orthorhombic O6SeW [Pmma, no. 51]
functional: PET-OMat-S (machine-learned potential)
remark: doubtful: it relaxed to a cell whose proportions differ from the given one's by over 8%
mean atomic volume: 14 Å³ per atom